crystal & system & method & remark & peak energy of the O K-edge absorption (5th of 5 peaks) [eV] \\
\hline
In-Zn-O in the amorphous phase (In:Zn at. ratio 1:3) & O atom (neighbours Zn at 1.89 Å (which has 3 O), Zn at 2.06 Å (4 O), Zn at 2.06 Å (4 O), In at 2.25 Å (5 O); 1.57 Å from the defect) at an O vacancy (charge +2; the missing O was bonded to 1 In and 3 Zn; nearest metals Zn at 2.1 Å, Zn at 2.1 Å, In at 2.5 Å, Zn at 2.8 Å and In at 3.3 Å), broadening width 1 eV, energies corrected to reproduce the experimental peak in ZnO & r2SCAN with half a core hole & such values missed their lab check; a learned potential made the glass & 547.2 \\